## Rh4P4Se3S [R3]
r2SCAN results
reciprocal of the direction-averaged inverse hole effective mass: 0.385 m₀

## Mg2Cd5STe6 [Cm, monoclinic], +2% uniaxial strain along [010]
PBEsol results
reciprocal of the direction-averaged inverse hole effective mass: 0.443 m₀
energy relative to the unstrained structure: 1.478 meV atom⁻¹
uniaxial stress (+ tensile, − compressive): 0.773 GPa

## 2H beta-CuCNS, +1.12% shear strain between [0001] and [11-20]
PBEsol results
reciprocal of the direction-averaged inverse hole effective mass: 0.718 m₀
energy relative to the unstrained structure: 0.054 meV atom⁻¹
shearing stress: 0.102 GPa

## Mg3HgSSe3 [Pm]
LMBJ results
reciprocal of the direction-averaged inverse hole effective mass: 0.607 m₀